At the BEEF-vdW level, Ni2AcAs2 (space group I4/mmm, tetragonal) shows a net moment of 0.00 μB/atom.

According to r2SCAN, Li4GeO5 (space group Pm, monoclinic) has a net moment of 0.00 μB/atom.

At the r2SCAN level, PtK2O2 (space group Immm, orthorhombic) shows a net moment of 0.00 μB/atom.

At the r2SCAN+rVV10 level, TlCuSe (space group P4/nmm) shows a net moment of 0.00 μB/atom.